{"compound": "AgNO2 (silver nitrite)", "space_group": "No. 44", "system": "+2.4% uniaxial strain along [100]", "method": "r²SCAN+D3(BJ)", "remark": "without LO-TO splitting", "highest optical phonon frequency at Γ [cm-1]": 1320}